gaseous IrF5⁺, quartet, cation of: iridium pentafluoride / ωB97X-D3(BJ) / zero-point vibrational energy: 0.334 eV / smallest harmonic wavenumber: 135 cm-1 / maximum harmonic wavenumber ν̃_max: 790 cm-1
O2* on O-precovered Rh(111), 6.0 O nm⁻², periodic surface cell of 1.01 square nanometres / rev-vdW-DF2 / shortest adsorbate-to-substrate O–Rh bond distance: 1.98 Å / O–O bond length in the adsorbate: 1.39 Å
Si2N2O on Si(001), N atom (bonded to 1 H at 1.01 Å and 2 Si at 1.73 to 1.74 Å; 0.9 Å into the amorphous Si2N2O from the interface) in a stack / PBEsol ΔSCF on HSE06 geometries (remark: atoms' shifts narrowly missed their lab check; one small model of the interface) / N 1s core-level shift with respect to the mean binding energy in the a-Si2N2O interior: -0.34 eV / N 1s BE shift due to initial-state effects, relative to the average BE inside the a-Si2N2O layer: -0.17 eV / final-state term of ΔEB(N 1s) relative to the mean line inside the a-Si2N2O: -0.17 eV
N2O on the Ru(0001) surface covered by one monolayer of H occupying fcc threefold hollows, coverage 0.99 × 10¹⁴ cm⁻², molecular state / vdW-DF2 (remark: not checked against measurements) / Ead (negative values indicate attraction to the surface): -0.17 eV
amorphous In-Ga-Zn-O (In:Ga:Zn = 2:2:1), Ga atom (bonded to 4 O at 1.82 to 1.89 Å) (the higher in coupling of 2 such), pristine structure from quench run 7 / DFT-r2SCAN (remark: such values missed their lab check; a learned potential made the glass) / ⁷¹Ga C_Q: 15.8 MHz / electric field gradient asymmetry parameter: 0.49
non-crystalline InGaZnO4 carrying 6.9 OH per nm² of surface, C atom (in C6H18HfN3; bonded to 3 H and N; C-N 1.45 Å; one of 5 alike) of the adsorbed product of the step O-H* + Hf(NMe2)4 → O-Hf(NMe2)3* + HNMe2, adsorbate coverage of 0.86 per nm² / PBEsol ΔSCF on r2SCAN+rVV10 geometries (remark: not checked against measurements; one small patch, and a learned potential made the glass; the surface is metastable, as it has a lower form; the product may have lower forms) / C 1s binding energy minus that of C bonded to 3 H and one N in Hf(NMe2)4 gas: -1.07 eV
amorphous In-Ga-Zn-O (In:Ga:Zn = 1:3:2), metal with a share of the trapped electrons at interstitial H (charge -1; with two electrons trapped on metals) / HSE06 ΔSCF on r2SCAN geometries (remark: not checked against measurements; a learned potential made the glass; without the cell's charged background, about 0.2 eV higher per unit of positive charge; some sites may ionize in a larger cell; some sites include a lasting rearrangement of the glass; most sites are probably less stable than at charge +1) / mean In 3d core-level binding-energy shift over 14 In sites (relative to the In mean in the defect-free film): -0.62 eV / min. ΔBE(In 3d) (14 In sites, vs. mean In BE of the defect-free film): -1.05 eV / In 3d BE shift vs. the defect-free film's In mean (highest of 14 sites occupied by In): -0.28 eV / In 3d core-level shift (CLS) averaged over the 5 sites with 3 O as bonded neighbours and referenced to the mean In binding energy in the defect-free film: -0.73 eV / In 3d core-level shift (CLS) averaged over the 6 sites with 4 O as bonded neighbours and referenced to the mean In binding energy in the defect-free film: -0.48 eV
gas-phase reaction SiH3Cl → SiH2 + HCl / RPBE//ωB97M-V (remark: the same calculation in ωB97M-V missed its lab check on main-group barriers; the saddle lies below the separated products) / enthalpy of activation at 298 K for a single step: 264.9 kJ/mol
O vacancy near the interface of SiO2 on Si-strained Si0.5Ge0.5(001), 4.5 Å inside amorphous SiO2 from interface 2, site coordinated by 2 Si, Fermi level at the valence band maximum of Si0.5Ge0.5, relative to O2 molecules / DFT-HSE06 (remark: one site in one model; not checked against measurements) / E_f (q = +1): 8.15 eV / E_f (q = 0): 5.75 eV
gas-phase reaction ZrCl3(NiPr2) → ZrCl3(NHiPr) + propene / ωB97M-V//PBE0-D3(BJ) (remark: not checked against measurements) / ΔH‡ (298 K), one step: 276.4 kJ/mol / one-step free-energy barrier, ΔG‡, at T = 298 K and p = 1 bar: 271 kJ/mol / one-step free-energy barrier, ΔG‡, at T = 500 K and p = 1 bar: 267 kJ/mol / one-step free-energy barrier, ΔG‡, at T = 700 K and p = 1 bar: 264 kJ/mol
asymmetric 27.8° grain boundary (2 -8 7)/(-10 4 1) (Σ13) in fcc Al / DFT-r2SCAN / site-to-nucleus distance of the largest interstitial site: 2.24 Å
the first intermediate in the aqueous cleavage of the Si-F bond of Si(OH)F2-F by water, 3 further explicit waters, in pure water, associative path; at this point: adduct / ωB97M-V/SMD//B3LYP-D4 / WBI of the Si–F bond to the leaving group: 0.52 / IAO partial charge of the central Si: 2.03 e / IAO-derived partial atomic charge on the F being displaced: -0.65 e
Si0.5Ge0.5(100), with OH on each dimer's Si and H on its Ge, on alternate sides of the row, after replacing 2.4 OH per nm² by F, removal of one surface atom as SiF(g), 1.23 nm² cell / HSE06//r2SCAN+rVV10 (remark: not checked against measurements; an upper bound; one random arrangement of the alloy) / energy of removal at the most favourable site found, using surface ligands where any are needed: 5.53 eV
the reaction RuH2(PF3)4* → RuH2(PF3)3* + PF3* on Al-terminated RuAl(100) / RPBE//rev-vdW-DF2 (remark: only an estimate, as no saddle converged) / transition-state energy referenced to the vapour-phase reactant: 0.69 eV
non-crystalline Al2O3 with 7.2 surface OH groups per square nanometer, reaction [CHO2]* + MoCl5 → Cl* + [CHO2]MoCl4* at a full inhibitor layer of HCOOH (bound by HCOOH + OH* → CHO2* + H2O; 4.5 per nm²), less one molecule per cell,, 1.11 nm² periodic slab model / optB88-vdW//r2SCAN+rVV10 (remark: not checked against measurements; one patch of a glass that a learned potential made; other bonds change too; the slab has a lower form) / final-state energy with products adsorbed, relative to reactants at infinite separation: -0.48 eV
unimolecular decomposition Mo(CO)(N2)⁻ → CO + Mo(N2)⁻ in vacuum / ωB97M-V//ωB97X-D3(BJ) (remark: not checked against measurements; a ground state's spin is unsure; spin-contaminated) / dissociation energy at 0 K: 1.08 eV